First-principles data

monoclinic zirconia, pair made of a fluorine atom occupying an oxygen lattice site and the fluorine interstitial, charge +1, spin 1/2, on the O site with 3 Zr at a mean 2.09 Å, about C1 symmetry, nucleus: Zr with 6 O at 2.05 to 2.29 Å and 2 F at 2.25 to 2.30 Å, 2.29 Å from the atom with the most spin by PBEsol on HSE06 geometries (remark: the isotropic part is numerically unsure by about 3 MHz; the isotropic part lacks core polarization) -> isotropic ⁹¹Zr HFCC 6.02 MHz
HfZrO4 [Pc], F on O's site next to Ti on Hf's site, polar orthorhombic phase, Hf and Zr in alternate (001) planes, charge +2, spin 1/2, on the O site with 1 Hf and 2 Zr at a mean 2.11 Å, about C1 symmetry, nucleus: Zr with 7 O at 2.02 to 2.36 Å, 2.36 Å from the atom with the most spin by HSE (remark: hardly checked against measurements for such a metal; the isotropic part is numerically unsure by about 3 MHz; the isotropic part lacks core polarization) -> isotropic ⁹¹Zr HFCC 3.24 MHz